The reaction O-H* + Ru(tmm)(CO)3 → O-Ru(CO)3(tmm·H)* (Ru(tmm)(CO)3 = tricarbonyl(trimethylenemethane)ruthenium) on amorphous HfO₂ with 6.7×10¹⁴ OH/cm² (1.19 nm² surface unit cell, gas-phase pressure of 10 Pa) was studied in transition-state theory on r²SCAN+rVV10 (remark: this method missed its lab check on sticking probabilities; one patch of a glass that a learned potential made), where its Ea(from adsorbed state, 250 °C) in the Arrhenius rate law equals 1.12 eV, its log10(ν / s⁻¹) of the reaction out of the adsorbed state at 250 °C equals 11.4, its log10 of the rate constant from the adsorbed state in s⁻¹ at 250 °C equals 0.6, its decadic logarithm of the reverse reaction rate constant, k in s⁻¹, at 250 °C equals 3.8 and its log10 of the site-normalized forward reaction rate in s⁻¹ at 250 °C, treating the reaction as irreversible equals -5.0.

hexagonal YNi₂Al₃ [#191] (r2SCAN-relaxed structure) was studied in LAK + Boltzmann transport with a constant relaxation time (remark: the same calculation in r2SCAN missed its lab check on Hall coefficients for a constant mean free path; the mean Hall coefficient's sign depends on the scattering that is assumed), where its ordinary low-field Hall coefficient RH for B ∥ a at 295 K (negative for electrons) equals 3.34 ×10⁻¹⁰ m³/C, its low-field ordinary Hall coefficient RH at 295 K for B ∥ c equals -2.49 ×10⁻¹⁰ m³/C and its orientation-averaged normal Hall coefficient at 295 K (low field, negative for n-type conduction) equals 1.39 ×10⁻¹⁰ m³/C.

the gas-phase dissociative ionization e⁻ + MnCp(NH2) → MnCp⁺ + NH2 + 2 e⁻ was studied in ωB97M-V//ωB97X-D3(BJ) (remark: not checked against measurements), where its thermochemical threshold at 0 K equals 10.00 eV.

manganese-doped tetragonal Hf₀.₅Zr₀.₅O₂ (space group P42/nmc) with Mn on 9.38% of its cation sites and compensating vacancies on 4.69% of its O sites (fully relaxed, single Zr₁₅Hf₁₄Mn₃O₆₁ SQS) was studied in HSE06 (remark: not checked against measurements; the tetragonal cell is distorted, and is tetragonal only on average), where its average high-frequency dielectric constant ε∞ equals 4.48.

Within r²SCAN, an O atom (of a hydroxyl; neighbours In at 2.08 Å (which has 5 O), In at 2.13 Å (6 O); H at 0.991 Å; 0.99 Å from the defect) at interstitial H (charge -1; as a hydroxyl; nearest metals Ga at 2.4 Å, In at 2.6 Å, In at 2.6 Å, In at 2.6 Å and In at 2.9 Å) in a-In–Ga–Zn–O with cation ratio In:Ga:Zn = 2:2:1 (remark: such values missed their lab check; a learned potential made the glass; it may ionize in a larger cell; metals trap two of the electrons, and in HSE06 such forms are almost never as stable as charge +1) is found to have a ¹⁷O quadrupole coupling C_Q (eQV_zz/h) of 5.83 MHz and an EFG tensor asymmetry of 0.58.

A Zn atom (bonded to 4 O; 3.92 Å from the defect) at an O vacancy (charge +2; the missing O was bonded to 1 In and 2 Ga; nearest metals Ga at 2.1 Å, In at 2.2 Å, Ga at 2.4 Å, Zn at 3.0 Å and Ga at 3.0 Å) in amorphous InGaZnO₄ cooled from the melt at 270 K/ps was studied in r²SCAN (remark: not checked against measurements; a learned potential made the glass; includes a lasting rearrangement of the glass; without the cell's charged background, about 0.2 eV higher per unit of positive charge; with the core hole its sign may differ), where its ΔEB(Zn 1s, initial state) with respect to the pristine-film Zn average equals 0.12 eV and its change in the atom's initial-state Zn 1s binding energy on introducing the defect equals 0.01 eV.

the aqueous cleavage of the Ga-Sb bond of GaCl2(H2O)-SbH2 (a cluster model of GaSb) by HBr (3 further explicit waters, etchant at 1 mol/L, its parts already together, a path on which the metal first binds the new group) was studied in r²SCAN-D4/SMD//B3LYP-D4 (remark: this method missed its lab check; the change with temperature is unreliable; the metal has fewer neighbors than in many solids, so may react far more easily than its film; the metal may hold too few waters; ωB97M-V's barriers on metals are below measured ones), where its log10 of the per-bond transition state theory rate in s⁻¹ at 80 °C with 1 M preformed etchant complex equals 2.4.

an interstitial Al atom in a-SiO₂ with an OH:Si ratio of 1:6 (total charge +1, sample mean over the set of cells) was studied in DD-PBE0 on r²SCAN geometries (remark: not checked against measurements; the glass is a bond-switching model; a lower path may be missing), where its Em for migration 10 Å away from the lowest-energy site equals 4.44 eV.

gas-phase MgCl(SH) fragmenting into Mg(SH) and atomic chlorine was studied in r²SCAN-D4//ωB97X-D3(BJ) (remark: not checked against measurements), where its dissociation energy at 0 K equals 4.71 eV.

the reaction Co(Me-amd)* → Co(CH3NC(CH3)NCH2)* + H* on Co(0001) (Me-amd: N,N'-dimethylacetamidinate) was studied in harmonic transition-state theory on rev-vdW-DF2 (remark: this method missed its lab check on barriers), where its log10 of the forward rate constant in s⁻¹ at 200 °C equals 8.6, its log10 of the forward rate constant in s⁻¹ at 300 °C equals 9.4, its log10 of the forward rate constant in s⁻¹ at 400 °C equals 10.0 and its common logarithm of the rate constant of the back reaction in s⁻¹ per site, at 300 °C and unit coverages equals 4.4.

Within r²SCAN, polar Pca2₁ Hf₀.₅Zr₀.₅O₂ containing Sr on 3.12% of cation sites together with compensating O-site vacancies on 1.56% of O sites (film orientation (111), biaxial strain 0%, alloy model: one Zr₁₆Hf₁₅SrO₆₃ SQS, domain state: single, tensor axes: 1 = long axis, 3 = P direction from the fluorite reference) (remark: not checked against measurements) is found to have a stiffness tensor element c11 of 354 GPa, a stiffness tensor element c22 of 378 GPa, a stiffness tensor element c33 of 377 GPa, a stiffness tensor element c23 of 123 GPa, a stiffness tensor element c13 of 106 GPa and a stiffness tensor element c12 of 136 GPa.

Within HSE06, Li2AuBi [F-43m] (r2SCAN structure) (remark: the lattice has imaginary phonons at 295 K in one or more functionals) is found to have a ⟨vF⟩ of 10.1 ×10⁵ m/s.

Hf(CH3)2Cp2 adsorbed on Hf/N-terminated HfN(100) was studied in r²SCAN+rVV10//rev-vdW-DF2 (remark: the same calculation in rev-vdW-DF2 missed its lab check on binding energies; the program warned about an electronic state), where its adsorption Gibbs free energy ΔG_ads(T, p) at T = 200 °C and p = 10 Pa, harmonic approximation equals 0.02 eV, its adsorption Gibbs free energy ΔG_ads(T, p) at T = 300 °C and p = 10 Pa, harmonic approximation equals 0.29 eV and its adsorption Gibbs free energy ΔG_ads(T, p) at T = 400 °C and p = 10 Pa, harmonic approximation equals 0.56 eV.

Within binary-encounter-Bethe (BEB) theory on Hartree-Fock orbitals with an ωB97M-V threshold, gaseous GeF(NH2)3 (name: triaminofluorogermane) (remark: not checked against measurements) is found to have a maximum of the total ionization cross section σ_ion(E) for electron collisions of 11.4 Å² and an electron ionization (EI) cross-section peak energy of 84 eV.

adsorbed O atoms on the Si-terminated IrSi(011) facet (b < a < c setting) (A = 1.57 nm²) was studied in RPBE//rev-vdW-DF2 (remark: not checked against measurements; the surface itself rearranges), where its average formation energy per adsorbate at a coverage of 7.6 nm⁻², relative to gas-phase O₂ equals -2.14 eV and its average formation energy per adsorbate at a coverage of 10.2 nm⁻², relative to gas-phase O₂ equals -2.04 eV.

An N atom (in C6H18HfN3; bonded to 2 C and Hf; accepting an H bond from N; one of 3 alike) of the adsorbed product of the step N-H* + Hf(NMe2)4 → N-Hf(NMe2)3* + HNMe2 on TiN(111) slab capped by a complete layer of NH in place of the next N plane (adsorbed at an areal density of 1.08/nm²) was studied in RPBE ΔSCF on r²SCAN+rVV10 geometries (remark: its lab check passed, but had no case like this; an idealized termination; the product may have lower forms; the hole is probably overscreened in this small cell), where its N 1s core-level binding energy (CLBE, Fermi-level reference, aligned to one measured peak) equals 397.94 eV and its EB(N 1s) − EB(substrate N 1s) equals 0.73 eV.

gaseous IrO2I2 (name: diiododioxoiridium) was studied in binary-encounter-Bethe (BEB) theory on Hartree-Fock orbitals with an ωB97M-V threshold (remark: not checked against measurements; its ionization threshold is unsure; Hartree-Fock's electronic state may differ from DFT's), where its maximum of the total ionization cross section σ_ion(E) for electron collisions equals 15.9 Å² and its electron ionization (EI) cross-section peak energy equals 69 eV.

Intact adsorbed hexafluoroacetylacetone (enol) on bare Ir(111) surface (adsorbed at an areal density of 0.98/nm²) was studied in r²SCAN on r²SCAN+rVV10 geometries, where its work function (WF) of the surface with the adsorbed species equals 5.69 eV.

the gas-phase oxidative addition Ir(Me-amd)(CO)2 + H2 → IrH2(Me-amd)(CO)2 (Me-amd: N,N'-dimethylacetamidinate) was studied in ωB97M-V//ωB97X-D3(BJ) (remark: this method missed its lab check on transition metals' reaction enthalpies), where its H(products) − H(reactants) at 298 K equals -28.7 kJ mol⁻¹, its ΔG of reaction at 100 °C and 1 bar equals 17.4 kJ mol⁻¹, its ΔG of reaction at 200 °C and 1 bar equals 30.0 kJ mol⁻¹, its ΔG of reaction at 300 °C and 1 bar equals 42.7 kJ mol⁻¹ and its ΔG of reaction at 400 °C and 1 bar equals 55.5 kJ mol⁻¹.

The Mg-Ge pair (Mg_Si–Ge_Si) in α-quartz silica [#154] (charge -2, atom: Mg with 4 O at 1.88 to 1.92 Å, part of the defect) was studied in HSE06 ΔSCF on r²SCAN geometries (remark: such values missed their lab check, which had only other elements; the frozen core may make Mg's shifts 10 to 20% too large), where its Mg 2p core-level binding energy shift relative to substitutional Mg on the Si site in charge state -2 equals 0.10 eV.

Within r²SCAN + Boltzmann transport with electron-phonon scattering, B20 PtAl [#198] (remark: this method missed its lab check) is found to have a phonon-limited electrical resistivity at 295 K of 22.6 micro-ohm cm and a carrier mean free path of the electrons at 295 K, as the ρλ product over the electron-phonon resistivity of 16.5 nm.

Si on N's site in wurtzite AlN [P63mc] (charge -1, no free-carrier scattering, 1e20 defects/cm³, averaged over directions) was studied in PBEsol (partly with r²SCAN force constants) + T-matrix and Boltzmann transport (remark: the same calculation in r2SCAN missed its lab check on dopants that give free carriers; the change in the bonds probably reaches beyond the atoms calculated), where its phonon thermal conductivity at 300 K with the defect's mass mismatch but unchanged force constants equals 278 W m⁻¹ K⁻¹.

the gas-phase dissociative electron attachment e⁻ + Si(NHtBu)2 → Si(NHtBu) + NHtBu⁻ was studied in ωB97M-V//ωB97X-D3(BJ) (remark: not checked against measurements), where its thermochemical threshold at 0 K equals 3.30 eV.

Within scalar-relativistic LDA, a free pair of neutral lithium and lutetium atoms (pair energy minus the sum of the isolated-atom energies, lowest state found) (remark: not checked against measurements) is found to have an E_int at R = 0.125 Å of 9024.9 eV, an E_int at R = 0.15 Å of 6460.2 eV, an E_int at R = 0.2 Å of 3582.6 eV, an E_int at R = 0.25 Å of 2162.2 eV, an E_int at R = 0.3 Å of 1400.6 eV and an E_int at R = 0.35 Å of 953.5 eV.